Mg4Sn3GeAs8 (P1), +2% uniaxial strain along [001], other dimensions held by vdW-DF-cx -> computed smallest direct gap 0.569 eV
Ni3Fe4Pt (C2), +1.5% uniaxial strain along [100] by DFT-r2SCAN -> density of states within about 0.2 eV of the Fermi level 0.753 states/eV per atom, spin polarisation near the Fermi level -65.20 %, largest spin moment on one atom 3.005 μB
Pu2InSi (P4/mmm) by DFT-HSE06 (remark: not the ground state; doubtful: it relaxed to a cell whose proportions differ from the given one's by over 8%) -> density of states within about 0.4 eV of the Fermi level 0.533 states/eV per atom, largest spin moment on one atom 5.173 μB
Mg2GeO4 (I-42d), +3% biaxial strain in the (001) plane by DD-r2SCANH -> computed band gap 6.85 eV; vs experiment: Mg2GeO4 (spinel, Fd-3m): optical gap 5.1 eV (film, spectroscopic ellipsometry)